- GeO$_{13}$Pb$_{2}$Ta$_{4}$ [P1, #1], temperature: 300: DFT (r2SCAN) κ$_{ph}$ ∥ c (300 K, BTE, r2SCAN) 1.57 W/m-K